Computed values

- sinoite (disilicon dinitride oxide), substitutional carbon on the nitrogen site, net magnetization 0 μB (q = +1), 1 μB (q = 0): r²SCAN (remark: a lower electronic state was found; one charge would lose its carrier to a band; such energies were too low in their lab check) E$_{em}$^vert (e⁻ capture, initial q = +1) 5.42 eV, vertical photoionisation energy for hole release from charge state +1 0.21 eV
- 4H-silicon carbide [P6$_{3}$mc], complex formed by interstitial carbon and fluorine in an interstitial position, 4H polytype, charge -3, atom: Si with 5 C at 1.82 to 1.98 Å, 2.0 Å from the defect: r2SCAN ΔSCF (remark: such values missed their lab check; the frozen core may make Si's shifts 10 to 20% too large) ΔE$_{B}$(Si 2p) relative to the same site in the perfect lattice -1.44 eV, Si 2p binding energy minus its site-averaged value in the defect-free lattice -1.42 eV, initial-state Si 2p binding-energy shift with respect to the corresponding site in the pristine crystal -1.33 eV, final-state contribution to the Si 2p core-level shift relative to the same site in the perfect crystal -0.11 eV
- bare Ir(111), band of the bend of CH bonded to two C and Ir (mixed with the C-C stretch of CH bonded to two C and Ir; the 4th highest in wavenumber of 5 such; 4 modes per cell) at the reacting site after the step RuCp2 → Ru(C5H5)* + C5H5*, 1.0 nm² cell: r2SCAN+rVV10 (remark: such values missed their lab check in r2SCAN+rVV10; the product may have lower forms) harmonic frequency ω of the band's lowest-frequency mode 921 cm⁻¹, harmonic wavenumber of the highest mode in the band 963 cm⁻¹
- amorphous SiO$_{2}$ with a surface OH density of 4.1 nm⁻², band of the torsion of OH bonded to Si (mixed with the motion of the slab's own bonds; skeletal bend at Si bonded to four O; one mode per cell) at the reacting site before the step O-H* + (O)2Hf(C5H5)(NMe2)* → (O)3Hf(C5H5)* + HNMe2 (earlier: HfCp(NMe2)3 binds at O-H and loses NMe2 as HNMe2, then the grafted group loses NMe2 as HNMe2 to another O-H), supercell cross-section 1.5 nm²: r2SCAN+rVV10 (remark: such values missed their lab check in r2SCAN+rVV10; one small patch, and a learned potential made the glass; less sure, as it couples to atoms that were held) vibrational frequency in the harmonic approximation 767 cm⁻¹
- zinc blende boron phosphide, substitutional rhodium on the boron site: DD-RSH-CAM nearest-neighbour Rh–P distance, charge state -1 2.15 angstrom, off-centre displacement of the Rh atom at charge -1 0.30 angstrom
- SiH$_{2}$I$_{2}$(a) → SiHI$_{2}$(a) + H(a) on Si-terminated CoSi$_{2}$(111) predosed to a coverage of 9.0 Cl atoms/nm², cell cross-section 1.12 nm^2: harmonic transition-state theory on r2SCAN+rVV10//rev-vdW-DF2 (remark: the same calculation in rev-vdW-DF2 missed its lab check on clean surfaces' barriers; the surface itself rearranges; the layer rearranges into a higher form than its reference, and a lower one may exist; may include a further rebuilding of the surface) log10 of the rate constant of the forward reaction in s⁻¹ at 200 °C -15.1, log10 of the rate constant of the forward reaction in s⁻¹ at 300 °C -10.2, log10 of the rate constant of the forward reaction in s⁻¹ at 400 °C -6.7, log10 k$_{b}$ (s⁻¹ per site, unit coverages) at 300 °C -3.2, log10 of the reactive sticking probability at 300 °C, assuming no blocking by the layer -23.9
- first transition state in the aqueous oxidation of the Si-Si bond of Si(OH)3-Si(GeH3)3 (a cluster model of SiGe) by HO2⁻, 3 further explicit waters, etchant at 1 mol/L, multistep oxidation; at this point: Si-O forms: B3LYP-D4/C-PCM Si–Si distance to the leaving group 2.329 angstrom, imaginary frequency magnitude 125 cm⁻¹, forming Si–O bond distance 2.364 angstrom, ∠(forming bond, bond to LG) 75 °
- protolytic elimination of CH$_{4}$ from W(CH$_{3}$)$_{6}$ + HCOOH to form W(HCOO)(CH$_{3}$)$_{5}$ in the gas phase: ωB97X-D3(BJ) activation entropy at 298 K and 1 bar relative to the separated reactants on the singlet surface -207.8 J/(mol K), zero-point energy correction to the activation enthalpy from separated reactants (singlet pathway) 3.9 kJ/mol
- association complex formed by MoF$_{5}$ and BCl$_{3}$ in the gas phase before they exchange ligands to yield MoClF$_{4}$ and BCl$_{2}$F, doublet state: ωB97X-D3(BJ) molar entropy at 298 K and 1 bar referenced to the isolated reactants -149.4 J/(mol K), Σq_Hirshfeld (atoms of reactant 1) -0.19 e, net spin population on the first reactant fragment 0.99
- LiF(100), ligand transfer F* + ZrCl4 → Cl* + ZrFCl3, which hands Cl to a top Li atom (originally bonded to 5 F), 1.18 nm^2 surface supercell: rev-vdW-DF2//r2SCAN+rVV10 (remark: r2SCAN+rVV10 missed its lab check on barriers; no saddle was found) forward activation barrier starting from the adsorbed reactant 0.92 eV
- AlN(0001) with 75% NH$_{2}$ and 25% NH$_{3}$ on the top-layer Al sites, C atom (in CO2; bonded to 2 O, and to N of the surface) of reacted CO2 (turned into CH2NO2 (with NH2 from the slab, on Al)), adsorption density 1.00 nm⁻²: r2SCAN ΔSCF on r2SCAN+rVV10 geometries (remark: not checked against measurements; the slab has an unscreened polarization field; other products may be lower; less sure, as electrons probably drifted into a level that the hole pulls down) shift in C 1s core ionisation energy relative to carbon attached to 2 O in CO$_{2}$ gas -4.17 eV, final-state contribution to the C 1s core-level shift relative to C bonded to 2 O in gas-phase CO$_{2}$ -2.71 eV
- InP (111)A (clean, 2x2 reconstruction), reaction CCl4(g) → CCl3* + Cl* (dissociative adsorption; CCl3 goes to the P atom and Cl to the In atom) at two bonded surface atoms (bare In and bare P), periodic surface cell, 1.80 nm²: transition-state theory on rev-vdW-DF2//r2SCAN+rVV10 (remark: r2SCAN+rVV10 missed its lab check on barriers) log10 of the gas-surface reaction rate in s⁻¹ per free site at a reactant gas pressure of 1 Torr and 400 °C 1.8, log10 of the gas-surface reaction rate in s⁻¹ per free site at a reactant gas pressure of 1 Torr and 550 °C 2.1, log10 of the gas-surface reaction rate in s⁻¹ per free site at a reactant gas pressure of 1 Torr and 700 °C 2.3, log10 k$_{ads}$→TS (k in s⁻¹) at 400 °C 9.7, log10 k$_{ads}$→TS (k in s⁻¹) at 550 °C 10.4, log10 k$_{ads}$→TS (k in s⁻¹) at 700 °C 10.8